Simulation summary

Crystal, Symmetry, Theory, Heat of formation [eV/atom]
LiZrPtAl, #216, r²SCAN, -0.96
BaVNiAs₂, #129, GGA-PBE, -0.67
Mg(OH)2·H2O, C2, r2SCAN+D3, -1.55
Cs₃RbO₂, #160, r2SCAN+rVV10, -1.16
CsAuBrCl₂, #123, r2SCAN+rVV10, -1.22
Cs₂Ni(PO₄)(OH), #9, r²SCAN, -1.92
MnFeF₈, #44, r2SCAN+U, -2.23
Sc₂NH₃, #164, r²SCAN, -1.09